Calculated properties

Formula, Case, Functional, Remark, Result
polar Pca2₁ phase of Hf0.5Zr0.5O2 with 6.25 cat.% La and compensating vacancies on 1.56% of O sites, "film orientation (111), biaxial strain -1%, alloy model: one Hf15Zr15La2O63 SQS, domain state: single, tensor axes: 1 = long axis, 3 = P direction from the fluorite reference", DFT (LDA), not checked against measurements, C11 398 GPa; C22 374 GPa; C33 368 GPa; C23 135 GPa; C13 138 GPa; C12 168 GPa
"hydroxylated α-cristobalite SiO2(101) (single silanols, 4.9 OH/nm²)", "Si atom (in a molecule with no bond to the surface; bonded to O and 3 C) of intact adsorbed SiMe3(OMe), areal coverage of 0.61 per square nanometer", HSE06 ΔSCF on r2SCAN+rVV10 geometries, "its lab check passed, but had no case like this", "Si 2p3/2 BE (vs. E_vac of the adsorbate-free surface, one-point calibration to experiment) 106.51 eV; XPS chemical shift of Si 2p3/2 from the substrate component -2.18 eV"
tetragonal STO, "missing titanium atom (VTi), charge -3, spin 1/2, about C1 symmetry, nucleus: Ti with 6 O at 1.85 to 2.07 Å, 3.94 Å from the atom with the most spin", DD-PBE0 on HSE06 geometries, this charge is never the stable one; some of the distortion may be the host's own, ⁴⁷Ti isotropic hyperfine coupling constant 1.00 MHz; dipolar hyperfine constant T for ⁴⁷Ti (A∥ = a_iso + 2T) -0.32 MHz; quadrupole coupling constant eQV_zz/h for titanium-47 -8.00 MHz; Voronoi spin population of the atom -0.006 electrons
bare anatase TiO2(101), "ordered monolayer of the phosphonic acid C8H19O3P (R-PO(OH)2 → RPO3H* + H*, R = octyl, H* on a surface anion), 5.17 molecules per nm², 2 per cell", optB88-vdW on rev-vdW-DF2 geometries, "not checked against measurements; protons moved, so the layer isn't quite the equation's product", "ΔE_rxn per molecule (vs uncoated surface + gas, negative if favourable) -2.89 eV"